DFT results

Au2PbSiSe4 [I222] (in the BaAu2SiSe4 lattice) was studied in PBEsol (remark: doubtful: the gap is so narrow that the bands may be inverted), where its reciprocal of the direction-averaged inverse hole effective mass equals 0.308 m_e.
Zr2TiSe3Te3 [P3m1] (in the HfZr2Se3Te3 lattice) was studied in r²SCAN+rVV10, where its mean density of states in a window of roughly ±0.2 eV centred on E_F equals 0.321 states/eV per atom.
Within PBEsol+D3(BJ), C14H8S6 [P2_1/c] (under 3 GPa pressure) is found to have an electron effective mass m* of 1.76 m_e.
Within vdW-DF2, ZrNbZn6 [Cmmm] (Cmmm order) (remark: doubtful: it includes the strain energy of another functional's geometry) is found to have a formation energy from the elements of -0.10 eV atom⁻¹.
Within PBEsol, ZrRb2ClBr5 [I4mm] is found to have an extinction coefficient k at 193 nm of 0.686, a polarization-averaged long-wavelength refractive index of 1.887 and an optical birefringence (extraordinary minus ordinary) of -0.034.
Within SCAN+rVV10, C2H6Mg [P2_1/c] (remark: doubtful: it includes the strain energy of another functional's geometry) is found to have a formation energy from the elements of -0.10 eV atom⁻¹.
Al6Ir5Pt [Cmmm] was studied in PET-OMat-S (machine-learned potential), where its isotropic shear modulus μ (Hill approximation) equals 105.1 GPa, its isotropic Young's modulus in the Voigt–Reuss–Hill (VRH) scheme equals 271.5 GPa, its ν_VRH equals 0.292, its longitudinal sound speed in the polycrystalline material equals 5.221 km s⁻¹, its isotropic aggregate V_S equals 2.831 km s⁻¹ and its Θ_D (elastic) equals 391.0 K.
Hf2Cu2PbSiAs2 [P-4m2] was studied in HISS, where its V/N equals 17.2 Å³/atom.